Computed values

crystal, system, method, remark, result
gas-phase reaction InMe(OH)2 → In(OH)2 + Me, -, a collision-limit estimate on r2SCAN-D4//PBE0-D3(BJ), not checked against measurements, "maximum possible log10 k∞ at 200 °C, k∞ in s⁻¹ -7.9; maximum possible log10 k∞ at 300 °C, k∞ in s⁻¹ -3.4; maximum possible log10 k∞ at 400 °C, k∞ in s⁻¹ -0.3"
gas-phase reaction GaMe2(SiH3) → GaMe2 + SiH3, -, a collision-limit estimate on PBE0-D3(BJ), not checked against measurements, "maximum possible log10 k∞ at 200 °C, k∞ in s⁻¹ -13.5; maximum possible log10 k∞ at 300 °C, k∞ in s⁻¹ -8.1; maximum possible log10 k∞ at 400 °C, k∞ in s⁻¹ -4.3"
gas-phase reaction Hf(iPr)(OMe)3 → Hf(OMe)3 + iPr, -, a collision-limit estimate on CCSD(T)//PBE0-D3(BJ), not checked against measurements, "maximum possible log10 k∞ at 200 °C, k∞ in s⁻¹ -10.0; maximum possible log10 k∞ at 300 °C, k∞ in s⁻¹ -4.5; maximum possible log10 k∞ at 400 °C, k∞ in s⁻¹ -0.7"
gas-phase reaction SbH2(NMe2) → SbH2 + NMe2, -, a collision-limit estimate on r2SCAN-D4//PBE0-D3(BJ), not checked against measurements, "maximum possible log10 k∞ at 200 °C, k∞ in s⁻¹ -1.2; maximum possible log10 k∞ at 300 °C, k∞ in s⁻¹ 2.2; maximum possible log10 k∞ at 400 °C, k∞ in s⁻¹ 4.5"
gas-phase reaction WCl5(NiPr2) → WCl5 + NiPr2, -, a collision-limit estimate on ωB97M(2)//PBE0-D3(BJ), not checked against measurements; spin-orbit coupling is treated only roughly, "maximum possible log10 k∞ at 200 °C, k∞ in s⁻¹ -1.0; maximum possible log10 k∞ at 300 °C, k∞ in s⁻¹ 2.8; maximum possible log10 k∞ at 400 °C, k∞ in s⁻¹ 5.4"
gas-phase reaction Y(NMe2)3 → Y(NMe2)2 + NMe2, -, a collision-limit estimate on r2SCAN-D4//PBE0-D3(BJ), not checked against measurements, "maximum possible log10 k∞ at 200 °C, k∞ in s⁻¹ -15.4; maximum possible log10 k∞ at 300 °C, k∞ in s⁻¹ -9.3; maximum possible log10 k∞ at 400 °C, k∞ in s⁻¹ -5.1"
gas-phase reaction Zr(SiH3)(NMe2)3 → Zr(NMe2)3 + SiH3, -, a collision-limit estimate on ωB97M(2)//PBE0-D3(BJ), not checked against measurements, "maximum possible log10 k∞ at 200 °C, k∞ in s⁻¹ -12.8; maximum possible log10 k∞ at 300 °C, k∞ in s⁻¹ -7.4; maximum possible log10 k∞ at 400 °C, k∞ in s⁻¹ -3.6"
gas-phase reaction AlMe2(NEtMe) → AlMe(NEtMe) + Me, -, a collision-limit estimate on ωB97M-V//PBE0-D3(BJ), not checked against measurements, "maximum possible log10 k∞ at 200 °C, k∞ in s⁻¹ -21.9; maximum possible log10 k∞ at 300 °C, k∞ in s⁻¹ -14.9; maximum possible log10 k∞ at 400 °C, k∞ in s⁻¹ -10.0"
gas-phase reaction BH3 → BH2 + H, -, a collision-limit estimate on ωB97M-V//PBE0-D3(BJ), not checked against measurements, "maximum possible log10 k∞ at 200 °C, k∞ in s⁻¹ -32.1; maximum possible log10 k∞ at 300 °C, k∞ in s⁻¹ -23.5; maximum possible log10 k∞ at 400 °C, k∞ in s⁻¹ -17.5"
the gas-phase reaction SbH2Et → SbH2 + Et, -, a collision-limit estimate on ωB97M-V//PBE0-D3(BJ), not checked against measurements, "maximum possible log10 k∞ at 200 °C, k∞ in s⁻¹ -5.5; maximum possible log10 k∞ at 300 °C, k∞ in s⁻¹ -1.3; maximum possible log10 k∞ at 400 °C, k∞ in s⁻¹ 1.7"
gas-phase reaction LaCl2 → LaCl + Cl, -, a collision-limit estimate on ωB97M-V//PBE0-D3(BJ), not checked against measurements; spin-contaminated; a ground state's spin is unsure, "maximum possible log10 k∞ at 200 °C, k∞ in s⁻¹ -40.5; maximum possible log10 k∞ at 300 °C, k∞ in s⁻¹ -30.7; maximum possible log10 k∞ at 400 °C, k∞ in s⁻¹ -23.9"
gas-phase reaction Si(NMe2)3(OSiH3) → Si(NMe2)2(OSiH3) + NMe2, -, a collision-limit estimate on ωB97M(2)//PBE0-D3(BJ), not checked against measurements, "maximum possible log10 k∞ at 200 °C, k∞ in s⁻¹ -26.6; maximum possible log10 k∞ at 300 °C, k∞ in s⁻¹ -18.4; maximum possible log10 k∞ at 400 °C, k∞ in s⁻¹ -12.7"
gas-phase reaction ZrCl3Br → ZrCl3 + Br, -, a collision-limit estimate on PBE0-D3(BJ), not checked against measurements, "maximum possible log10 k∞ at 200 °C, k∞ in s⁻¹ -28.2; maximum possible log10 k∞ at 300 °C, k∞ in s⁻¹ -20.4; maximum possible log10 k∞ at 400 °C, k∞ in s⁻¹ -14.9"
gas-phase reaction NbF5(AsH3) → NbF5 + AsH3, -, a collision-limit estimate on PBE0-D3(BJ), not checked against measurements; at the collision or kT/h limit, "maximum possible log10 k∞ at 200 °C, k∞ in s⁻¹ 13.0"
gas-phase reaction Zn(acac)2(NMe3) → Zn(acac)2 + NMe3, acac: acetylacetonato, a collision-limit estimate on PBE0-D3(BJ), not checked against measurements, "maximum possible log10 k∞ at 200 °C, k∞ in s⁻¹ 12.8"
the gas-phase reaction Cu(dmae)2 → Cu(dmae) + dmae, dmae: 2-dimethylaminoethoxo, a collision-limit estimate on PBE0-D3(BJ), not checked against measurements, "maximum possible log10 k∞ at 200 °C, k∞ in s⁻¹ -16.6; maximum possible log10 k∞ at 300 °C, k∞ in s⁻¹ -9.9; maximum possible log10 k∞ at 400 °C, k∞ in s⁻¹ -5.3"
gas-phase reaction Zr(iBu)Cl3 → ZrCl3 + iBu, -, a collision-limit estimate on PBE0-D3(BJ), not checked against measurements, "maximum possible log10 k∞ at 200 °C, k∞ in s⁻¹ -10.8; maximum possible log10 k∞ at 300 °C, k∞ in s⁻¹ -5.4; maximum possible log10 k∞ at 400 °C, k∞ in s⁻¹ -1.7"
gas-phase reaction As(NCO)3 → As(NCO)2 + NCO, -, a collision-limit estimate on CCSD(T)//PBE0-D3(BJ), not checked against measurements, "maximum possible log10 k∞ at 200 °C, k∞ in s⁻¹ -16.2; maximum possible log10 k∞ at 300 °C, k∞ in s⁻¹ -10.1; maximum possible log10 k∞ at 400 °C, k∞ in s⁻¹ -5.8"
gas-phase reaction Ga(dmap) → Ga + dmap, dmap: 1-dimethylamino-2-propoxo, a collision-limit estimate on r2SCAN-D4//PBE0-D3(BJ), not checked against measurements, "maximum possible log10 k∞ at 200 °C, k∞ in s⁻¹ -27.2; maximum possible log10 k∞ at 300 °C, k∞ in s⁻¹ -19.5; maximum possible log10 k∞ at 400 °C, k∞ in s⁻¹ -14.0"
gas-phase reaction Ti(OH)(OMe)3 → Ti(OH)(OMe)2 + OMe, -, a collision-limit estimate on ωB97M(2)//PBE0-D3(BJ), not checked against measurements, "maximum possible log10 k∞ at 200 °C, k∞ in s⁻¹ -23.9; maximum possible log10 k∞ at 300 °C, k∞ in s⁻¹ -16.3; maximum possible log10 k∞ at 400 °C, k∞ in s⁻¹ -11.0"
gas-phase reaction Rh(iPr-amd)3 → Rh(iPr-amd)2 + iPr-amd, "iPr-amd: N,N'-diisopropylacetamidinato", a collision-limit estimate on PBE0-D3(BJ), not checked against measurements, "maximum possible log10 k∞ at 200 °C, k∞ in s⁻¹ -4.9; maximum possible log10 k∞ at 300 °C, k∞ in s⁻¹ 0.1; maximum possible log10 k∞ at 400 °C, k∞ in s⁻¹ 3.5"
gas-phase reaction [InCl2(NH2)]2 → 2 InCl2(NH2), -, a collision-limit estimate on ωB97M-V//PBE0-D3(BJ), not checked against measurements, "maximum possible log10 k∞ at 200 °C, k∞ in s⁻¹ -5.5; maximum possible log10 k∞ at 300 °C, k∞ in s⁻¹ -0.8; maximum possible log10 k∞ at 400 °C, k∞ in s⁻¹ 2.5"
gas-phase reaction GeH2(AsH3) → GeH2 + AsH3, -, a collision-limit estimate on ωB97M(2)//PBE0-D3(BJ), not checked against measurements, "maximum possible log10 k∞ at 200 °C, k∞ in s⁻¹ 9.0; maximum possible log10 k∞ at 300 °C, k∞ in s⁻¹ 10.2; maximum possible log10 k∞ at 400 °C, k∞ in s⁻¹ 11.1"
gas-phase reaction AsMe2(nPr) → AsMe2 + nPr, -, a collision-limit estimate on r2SCAN-D4//PBE0-D3(BJ), not checked against measurements, "maximum possible log10 k∞ at 200 °C, k∞ in s⁻¹ -6.4; maximum possible log10 k∞ at 300 °C, k∞ in s⁻¹ -1.9; maximum possible log10 k∞ at 400 °C, k∞ in s⁻¹ 1.3"